DFT (r2SCAN) predicts that neutral Lu on the Al site in LuAlSi (space group Cmcm) (36-atom cell, from the pure elements) has a formation enthalpy of 0.87 eV.
DFT-PBEsol gives the (100) surface plane of La4HfAs5 (space group I4) (14.1 Å film) an average nearest-neighbor distance of 2.811 angstrom, an extent of the slab's atomic coordinates along the surface normal of 13.43 angstrom and a smallest interatomic separation of 2.567 angstrom.
DFT-PBEsol predicts that Au3SnSb2 (space group I4/mmm) has an electronic DOS in a window of about ±0.4 eV centered on the Fermi energy of 0.434 states/eV per atom.
HSE12s predicts that a neutral H interstitial in LaYPd2 (space group P4/mmm) (32-atom cell) has an electronic DOS in a window of about ±0.4 eV centered on the Fermi energy of 0.639 states/eV per atom.